First-principles data

Si(CH3)3(OC(CH3)(CHC(CH3)(O))) adsorbed on Ir(111) / detailed balance with unit sticking on rev-vdW-DF2 (remark: this method missed its lab check on binding energies) / lg(k_des/s⁻¹) at T = 200 °C: -2.0 / lg(k_des/s⁻¹) at T = 300 °C: 2.0 / lg(k_des/s⁻¹) at T = 400 °C: 4.8
adsorbed iridium cluster of 4 atoms on clean monoclinic HfO2(-111), most stable configuration found, no reaction with the surface / PBEsol (remark: the same calculation in r2SCAN+rVV10 missed its lab check; rests on an intact structure that is metastable against reacting with the surface) / energy per atom to break the cluster up completely into isolated adatoms on the surface: 2.15 eV / energy to remove one atom from the cluster as an isolated adatom: 2.91 eV / energy to split into supported clusters of 2 and 2 atoms: 3.28 eV